DFT results

tetragonal strontium titanium trioxide, Mn_Ti, q = -1, S = 2, approximate C1 symmetry; r²SCAN on HSE06 geometries (remark: some of the distortion may be the host's own); total spin population on the Mn atoms 3.61 electrons; total spin population on the O atoms 0.25 electrons; total spin population on the Sr atoms 0.00 electrons; total spin population on the Ti atoms 0.14 electrons